DFT results

Task: estimate the r2SCAN with half a core hole result for an O atom (neighbours Ga at 1.86 Å (which has 4 O), In at 2.05 Å (4 O), In at 2.37 Å (6 O); 2.42 Å from the defect) at an O vacancy (charge 0; the missing O was bonded to 2 In and 1 Ga; nearest metals In at 1.6 Å, Ga at 1.6 Å, In at 2.3 Å, In at 3.2 Å and Ga at 3.5 Å) in a-In-Ga-O (cation ratio In:Ga = 3:1) (broadening = 1 eV, energy calibrated to expt. ZnO peak) (remark: such values missed their lab check; a learned potential made the glass).
Answer: position of the 5th of 5 absorption peaks at the O K edge 547.1 eV